DFT results

We ran r2SCAN on the trigonal Mn3KSb4(10-13) surface [P-3m1, #164] and found that its WF is 3.96 eV.

We ran r2SCAN on the (211) surface of Co2MoAl [Fm-3m] and found that its WF is 4.27 eV.

When the orthorhombic PdNiLaBa(001) surface [Pmmn, #59] (NM calculation) is calculated with r2SCAN+rVV10, the WF is 2.06 eV.

When the (001) surface of Ti4NiCd4 [I4/mmm] is calculated with r2SCAN, the WF is 4.21 eV.

When the orthorhombic ZrSc3N4(201) surface [Cmmm, #65] is calculated with r2SCAN+rVV10, the WF is 2.33 eV.

We ran r2SCAN on the (041) surface of HfTa2N5 [Cmcm] and found that its WF is 3.93 eV.

We ran r2SCAN on the tetragonal Pb3Y2O2(109) surface [I4/mmm, #139] and found that its WF is 3.52 eV.

We ran PBEsol on the (0001) surface of Ta3Hg2C2 [R-3m] and found that its WF is 4.63 eV.

We ran r2SCAN on the (201) surface of LaNi4Rh [Cmmm] and found that its WF is 3.88 eV.

When the orthorhombic CuNiGe2(110) surface [Pmma, #51] (NM calculation) is calculated with r2SCAN, the WF is 4.56 eV.

When the (041) surface of Pr2PdSn6 [Cmmm] is calculated with r2SCAN, the WF is 3.82 eV.

When the cubic PdMg2Li(331) surface [Fm-3m, #225] is calculated with r2SCAN, the WF is 3.49 eV.

When the rhombohedral AlCaC(01-18) surface [R-3m, #166] is calculated with r2SCAN+rVV10, the WF is 2.59 eV.

When the (110) surface of LaPt4Hg [F-43m] is calculated with r2SCAN, the WF is 4.30 eV.

When the (010) surface of Nb2AuN [Cmcm] is calculated with r2SCAN, the WF is 4.69 eV.

When the tetragonal Tl2Pt(100) surface [I4/mcm, #140] is calculated with r2SCAN+rVV10, the WF is 3.75 eV.

When the (30-2) surface of Zr3Ta8C7 [C2/m] is calculated with r2SCAN, the WF is 3.67 eV.

We ran r2SCAN on the trigonal Mo3TiC4(10-12) surface [P-3m1, #164] and found that its WF is 5.01 eV.

We ran PBEsol on the hexagonal Ni4CaB(11-20) surface [P6/mmm, #191] (NM calculation) and found that its WF is 3.98 eV.

We ran PBEsol on the (11-20) surface of Cu4S3 [R-3m] and found that its WF is 5.24 eV.

We ran PBEsol on the (010) surface of ScTa3C3 [Cmcm] and found that its WF is 3.80 eV.

We ran r2SCAN on the rhombohedral Sn2Zr3N2(0001) surface [R-3m, #166] and found that its WF is 5.07 eV.

We ran r2SCAN on the (110) surface of Re2GaAlSi2 [P4mm] and found that its WF is 4.42 eV.

We ran r2SCAN on the (101) surface of ZrWSi [Pnma] and found that its WF is 3.67 eV.